* gas-phase reaction MoO2Cl2 + H2O → MoO2Cl(OH) + HCl: r2SCAN-D4//PBE0-D3(BJ) (remark: not checked against measurements) enthalpy of reaction at 298 K 23.4 kJ mol⁻¹
* amorphous AlOF, reaction Al(Me2amd)2* + F* + H(Me2amd)(g) → Al(Me2amd)3* + HF(g) (Me2amd = N,N'-dimethylacetamidinate) at a top Al atom (originally bonded to 4 F and 2 O), in a rebuilt form of the surface, 1.39 nm² cell: r2SCAN+rVV10 (remark: not checked against measurements; a state may be metastable; one site of one small amorphous model) reaction energy for uptake of the ligand 1.46 eV
* dissociation of adsorbed SiHBr3 into adsorbed SiBr3 and H on Mo(110): rev-vdW-DF2 (remark: not checked against measurements) ΔE_rxn (species adsorbed separately) -1.36 eV
* amorphous HfO2 with 6.7 OH per nm², after adsorbing 5.0 HF per nm², removal of one surface atom as H2O(g), 1.20 nm² cell: rev-vdW-DF2//r2SCAN+rVV10 (remark: not checked against measurements; a rebuilt layer, which a real surface needn't reach; an upper bound; one patch of a glass that a learned potential made) E_removal (easiest site found, any ligands from the surface) 0.72 eV